## hydroxylated monoclinic ZrO2(001), with 7.5 bridging OH per nm², Mo atom (in ClMoO2; bonded to 2 O and Cl, and to 3 O of the surface) of the adsorbed product of the step O-H* + MoO2Cl2 → O-MoO2Cl* + HCl, coverage 0.93 per nm²
r²SCAN on r²SCAN+rVV10 geometries results
remark: the product may have lower forms; less sure, as electrons probably drifted into a level that the hole pulls down
Bader charge on core-ionised Mo, counting the hole's positive charge: 2.37 e
adsorbate Bader electron gain in the core-hole state (overstates charge transfer): 0.58

## bare Mo(110) surface, surface Mo atom (bonded to H and 10 Mo, and to C and Si of the adsorbate; 0.1 Å above the adsorbate-free surface's top heavy atom; one of 2 alike) beside the adsorbed product of the step SiHMe3 → SiMe3* + H*, adsorbed at an areal density of 0.89/nm²
r²SCAN on r²SCAN+rVV10 geometries results
remark: the product may have lower forms
Bader effective charge of molybdenum in the ground state: 0.12 e
Bader charge on core-ionised Mo, counting the hole's positive charge: -0.32 e

## 2H-MoS$_{2}$ (P6$_{3}$/mmc, #194), nearest-neighbor O$_{\mathrm{S}}$–O$_{\mathrm{S}}$ pair, 2H polytype, at the measured lattice, charge 0, atom: Mo with 2 O at 2.06 Å and 4 S at 2.40 Å, 2.1 Å from the defect
DFT (r2SCAN) results
ground-state partial charge on molybdenum from Bader analysis: 1.51 e
change in Mo Bader charge relative to the perfect crystal: 0.25 e

## Mo interstitial in a-Zn$_{2}$SiO$_{4}$, for q = +1, averaged over cells with only the lowest-energy site of each counted
DFT (r2SCAN) results
remark: a learned potential made the glass; an electronic state is unsure
Mo Bader charge: 1.91 e
total magnetic moment: 3 Bohr magnetons

## alpha-Al$_{2}$O$_{3}$ (R$\bar{3}$c, #167), Mo$_{\mathrm{Al}}$ defect, charge +3, atom: Mo with 6 O at 1.83 to 1.99 Å, part of the defect
DFT (r2SCAN) results
ground-state partial charge on molybdenum from Bader analysis: 2.85 e

## one Mo atom on suspended single-layer 1H-MoS$_{2}$ with a pair of neighbouring V_S in the upper face, adsorption site on approach from below
r²SCAN+rVV10 results
Mo Bader charge: 0.93 e
Hirshfeld spin population of Mo, N↑ − N↓: 3.54 Bohr magnetons
total magnetic moment: 4 Bohr magnetons
shortest molybdenum–sulfur distance: 2.39 angstrom
shortest Mo-Mo separation: 2.88 angstrom

## an extra Mo atom in amorphous Ta2O5, charge +1, mean over cells' lowest sites
DFT (r2SCAN) results
remark: a learned potential made the glass
Mo Bader charge: 1.49 e
total magnetic moment: 1 Bohr magnetons

## α-cristobalite SiO$_{2}$(101) with 4.9 Q³ silanols/nm², Mo atom (in C8H20MoN3; bonded to 3 N, and to O of the surface) of the adsorbed product of the step O-Mo(NtBu)2(NMe2)* + NH3 → O-Mo(NtBu)2(NH2)* + HNMe2 (earlier: Mo(NtBu)2(NMe2)2 binds at O-H and loses NMe2 as HNMe2), adsorbed at an areal density of 0.61/nm²
r²SCAN on r²SCAN+rVV10 geometries results
remark: the product may have lower forms
Bader effective charge of molybdenum in the ground state: 2.31 e
Bader charge on core-ionised Mo, counting the hole's positive charge: 2.00 e
adsorbate Bader electron gain in the core-hole state (overstates charge transfer): 0.24

## NbN (P$\bar{6}$m2, #187), vacancy-mediated molybdenum diffusion, replacing niobium, with a niobium-site vacancy as its partner
DFT (r2SCAN) results
net Bader charge of the Mo atom in the transition state: 1.30 e
magnetic moment of Mo at the transition state: 0.06 Bohr magnetons
relaxation volume at the saddle point: -3.5 Å^3
minimum Mo-N distance at the transition state: 2.13 angstrom

## TaN (P-6m2), Mo on Ta's site
DFT (r2SCAN) results
net Bader charge of molybdenum: 1.12 e
Mo magnetic moment: 0.0 Bohr magnetons
V$_{rel}$: -1.7 Å^3
closest Mo-N contact: 2.22 angstrom
closest Mo-Ta contact: 2.87 angstrom

## Mo on Ta's site in amorphous TaB2, mean over sites
DFT (r2SCAN) results
remark: a learned potential made the glass
Mo Bader charge: 0.84 e
Bader atomic volume of Mo: 13.1 Å^3
μ(Mo): 0.0 Bohr magnetons
distance from Mo to its nearest neighbor: 2.19 angstrom

## bare Ru(0001) surface, Mo atom (in C12H10Mo; bonded to 10 C, and to 2 Ru of the surface) of reacted Mo(C6H6)2 (split into C12H10Mo (on Ru) and 2 × H (on Ru)), adsorbed at an areal density of 0.99/nm²
r²SCAN on r²SCAN+rVV10 geometries results
remark: other products may be lower
Bader effective charge of molybdenum in the ground state: 1.15 e
Bader charge on core-ionised Mo, counting the hole's positive charge: 0.77 e
adsorbate Bader electron gain in the core-hole state (overstates charge transfer): 1.03